* Zr-Co-Ga compound ZrCoGa (P-62m): WC DOS within ~0.4 eV of E<sub>F</sub> 0.704 states/eV per atom
* Zr-Ti-Zn compound Zr<sub>3</sub>Ti<sub>2</sub>Zn, thin (110)-oriented layer, about 9 Å thick, with Hf for the outermost Ti: r²SCAN (remark: doubtful) workfunction 3.97 eV
* Pt-Ag compound Pt<sub>5</sub>Ag<sub>6</sub>, thin (100)-oriented layer, about 9 Å thick ({211} on the underlying cubic axes), with Au for the outermost Pt: r²SCAN DOS within ~0.2 eV of E<sub>F</sub> 0.401 states/eV per atom
* Nb-Pd compound NbPd<sub>7</sub> (Fmmm): N12 calculated energy gap 0.00 eV
* zinc-blende CdTe (F-43m), Ni substituting for Cd, 1 in 16: vdW-DF-C09 calculated gap between the highest occupied and lowest unoccupied levels 0.000 eV
* (010) YCuSTe surface (P2<sub>1</sub>/c), 11.0 Å film: r²SCAN surface energy 0.83 J/m²
* niobium nitride (Nb<sub>4</sub>N<sub>5</sub>) (I4/m), O dopant on a N site (5-fold site), 1 in 20: GGA-PBEsol DOS within ~0.4 eV of E<sub>F</sub> 0.256 states/eV per atom
* Mn3FeBC3 (Pm): LDA (remark: doubtful: it includes the strain energy of another functional's geometry) mixing enthalpy with respect to Pm Mn<sub>3</sub>FeB<sub>4</sub> and Pm Mn<sub>3</sub>FeC<sub>4</sub> -20.85 meV atom⁻¹